DFT results

When PdPt₂As (No. 63) is calculated with r2SCAN, the ρλ along the worst axis is 17.9 ×10⁻¹⁶ Ω m².
We ran r2SCAN+U+rVV10 on RbTlVI₆ (No. 149) and found that its electron occupation of the 4p subshell per rubidium atom is 6.0, its occupied Rb 4p band center relative to the valence band maximum is -10.40 eV, its electron occupation of the 6s subshell per thallium atom is 1.4, its occupied Tl 6s band center relative to the valence band maximum is -5.98 eV, its electron occupation of the 6p subshell per thallium atom is 1.5 and its electron occupation of the 3d subshell per vanadium atom is 3.7.
When Tl₃TaSe₄ (No. 217) is calculated with r2SCAN+rVV10 shifted to the HSE06 gap, the direct-transition absorption onset at α = 10 × 10⁴ cm⁻¹ is 3.10 eV, the α_direct at λ = 589 nm is 0.00 per μm and the ideal solar cell efficiency for a 0.5 μm thick absorber with direct absorption only is 5.5 %.
When Sr₂PdInO₆ (No. 14) is calculated with HSE06, the calculated minimum direct band gap is 0.39 eV.
We ran HSE06 on cubic spinel ZnIn₂O₄ and found that its calculated minimum direct band gap is 2.97 eV and its calculated band gap in the presence of spin-orbit coupling is 2.95 eV.
We ran r2SCAN on Pt₃In₅Sn (No. 15) and found that its closest Pt–Sn contact distance is 2.74 Å and its closest Pt–In contact distance is 2.76 Å.
We ran r2SCAN on Sr₂CoPdN (No. 123) (remark: metallic, and in good metals electrons carry most of the heat) and found that its B/G ratio is 1.94, its longitudinal wave velocity is 4.55 km/s, its transverse speed of sound is 2.52 km/s, its Debye velocity is 2.80 km/s, its characteristic Debye temperature Θ is 305 K and its κ_min is 0.71 W/mK.
We ran r2SCAN on Ti2Pd5 (C2/c) and found that its average Bader volume per Ti atom is 9.6 Å^3 and its average Bader volume per Pd atom is 17.3 Å^3.
We ran r2SCAN on Zr₂MoGa (No. 123) and found that its Zr-4d N(E_F) per eV per Zr atom is 0.51, its Mo-4d N(E_F) per eV per Mo atom is 0.49, its Ga-4s N(E_F) per eV per Ga atom is 0.014 and its Ga-4p N(E_F) per eV per Ga atom is 0.34.
We ran r2SCAN on GaCr₅S₈ (No. 8) and found that its magnetic moment per atom is 0.0 μB per atom.
When the 119Sn Mössbauer spectrum of Heusler Pd2TiSn (Fm-3m) is calculated with r2SCAN, the isomer shift at Sn nuclei (CaSnO₃ or SnO₂ standard) is 1.31 mm/s and the Sn Mössbauer ΔE_Q is 0.00 mm/s.
We ran r2SCAN on Zr₄WZn₃ (No. 123) and found that its real part of the relative permittivity at 633 nm is 6.5 and its imaginary relative permittivity (2nk) at 633 nm is 21.